DFT results

DD-r²SCAN run on N₂OSi₂ (#36), nitrogen vacancy, total magnetization (μB): 0 for q = +3, 1 for q = +2 (remark: the same atoms are lower as another defect; one charge is never the lowest (negative U); such values missed their lab check) finished: vertical optical emission energy, conduction band to defect, charge +3 before capture = 3.56 eV, vertical excitation energy from the VBM to the defect level, initial charge state +3 = 4.49 eV
HSE06-D3(BJ) on r²SCAN+rVV10 geometries run on free-standing h-BN monolayer with one B vacancy and one O atom on its surface (remark: r2SCAN+rVV10 missed the one such barrier measured; a lower path may be missing; partly strain, at r2SCAN+rVV10's lattice constant) finished: transition-state energy ETS for penetration (isolated-atom reference) = -4.72 eV, energy relative to ½ O2 (at the transition state for passing through) = -2.04 eV, energy relative to an adatom on the pristine sheet (at the transition state for passing through) = -3.32 eV
r²SCAN+rVV10 run on clean Ru(0001) surface, reaction Hf(MeCp)2Me(OMe) → Hf(MeCp)2(OMe)* + Me* (Hf(MeCp)2Me(OMe) = methoxo(methyl)bis(methylcyclopentadienyl)hafnium) at a full inhibitor layer of 3-hexyne (bound by hexyne → C6H9* + ½ H2; 3.2 per nm²), less one molecule per cell,, lateral cell area: 1.57 nm² (remark: not checked against measurements; a product has no bond to the surface, and might desorb) finished: adsorbed-product state energy with respect to the isolated reactants = 0.06 eV
PBEsol (partly with r²SCAN force constants) + T-matrix and Boltzmann transport run on GaInO₄Zn (#160), aluminum-on-indium substitution, ordered structure, neutral charge state, defect concentration 1×10²⁰ cm⁻³ (remark: the same calculation in r2SCAN missed its lab check; the real, disordered material conducts heat much less well) finished: mean defect-induced phonon scattering rate at 0.5 THz = 0.014 ns⁻¹, mean defect-induced phonon scattering rate at 1 THz = 0.21 ns⁻¹, mean defect-induced phonon scattering rate at 1.5 THz = 1.1 ns⁻¹, mean defect-induced phonon scattering rate at 2 THz = 2.3 ns⁻¹, mean defect-induced phonon scattering rate at 3 THz = 15 ns⁻¹, mean defect-induced phonon scattering rate at 4 THz = 42 ns⁻¹
ωB97X-D3(BJ) run on vapor-phase conversion of Al(CH₃)₂Cl to Al(N(CH₃)₂)(CH₃)₂ by ligand exchange with SiH₃N(CH₃)₂ (byproduct SiH₃Cl) finished: r_Al–N (new bond in product 1) = 1.78 angstrom, Mayer bond order of the new Al-N bond in the first product = 1.14, q_Hirshfeld(Al) in product 1 = 0.57 e, Si–Cl internuclear separation for the new bond in the second-listed product = 2.05 angstrom, Si–Cl Mayer bond order in the second product (new bond) = 1.13, net charge on Si in the second product from Hirshfeld population analysis = 0.34 e
B3LYP-D4/C-PCM run on first transition state in the aqueous cleavage of the Ge-Si bond of Ge(SiH3)(OH)2-SiH3 (a cluster model of SiGe) by water (helped by ethylenediamine), 3 further explicit waters, etchant at 1 mol/L, associative path; at this point: Ge-O forms and H transfer finished: r(Ge–Si_leaving) = 2.393 angstrom, magnitude of the imaginary wavenumber = 885 cm-1, r(Ge–O, forming) = 2.324 angstrom, angle θ between the incipient bond and the bond to the leaving group (LG) = 83 deg
RPBE run on NiAl (Pm-3m), under a constant hydrostatic pressure of 4 GPa, in tension along [100], other stresses relaxed, stress and strain counted from the hydrostatic state (remark: not checked against measurements; in r2SCAN an instability sets in before the peak) finished: ideal tensile strength σ_ideal at the first Cauchy stress maximum = 40.4 GPa, engineering strain at the peak of the tensile stress–strain curve = 60 %
harmonic transition-state theory on r²SCAN+rVV10//rev-vdW-DF2 run on the reaction SiHCl* → SiCl* + H* on Ni(111) (remark: the same calculation in rev-vdW-DF2 missed its lab check on barriers; the saddle is mainly another motion than the bond's breaking) finished: log10(kf/s⁻¹) at 200 °C = 11.0, log10(kf/s⁻¹) at 300 °C = 11.2, log10(kf/s⁻¹) at 400 °C = 11.4, log10 of the reverse rate constant in s⁻¹ at 300 °C, per site at unit coverages = 6.1